Calculated properties

Q: What does DFT (r2SCAN) give for an O atom (bonded to 2 In, 1 Ga and 1 Zn; 3.39 Å from the defect) at interstitial H (charge -1; as a hydroxyl; nearest metals Zn at 2.5 Å, Ga at 2.6 Å, Ga at 2.6 Å, Zn at 2.7 Å and In at 3.0 Å) in am-InGaZnO₄ (remark: such values missed their lab check; a learned potential made the glass; it may ionize in a larger cell; metals trap two of the electrons, and in HSE06 such forms are almost never as stable as charge +1; includes a lasting rearrangement of the glass; the sign means little, as η is near 1)?
A: The C_Q(¹⁷O) is -3.25 MHz and the EFG asymmetry parameter η is 1.